Compound & Symmetry & System & Functional & Remark & Formation energy E$_{f}$ [eV] \\
\hline
GaNaSe$_{2}$ & I4/mcm, #140 & neutral Na antisite on the Ga site, pure-element reservoirs, 32-atom supercell & DFT (PBEsol) & doubtful & 2.03 \\
NiCoSi$_{4}$ & P4/mmm, #123 & neutral Si antisite on the Ni site, pure-element reservoirs, 24-atom supercell & DFT (PBE) & doubtful: it includes the strain energy of another functional's geometry & 3.24 \\
MoW$_{2}$NbS$_{8}$ & Pmm2, #25 & neutral Nb antisite on the S site (next to 2 Mo and 1 W), pure-element reservoirs, 24-atom supercell & PET-OMAD-S (machine-learned potential) & doubtful: it includes the strain energy of another functional's geometry & 2.72 \\
Al$_{5}$InN$_{6}$ & Cm, #8 & neutral Al vacancy (site 4 of 5), pure-element reservoirs, 36-atom supercell & PET-OMat-S+D3(BJ) (machine-learned potential) & - & 9.48 \\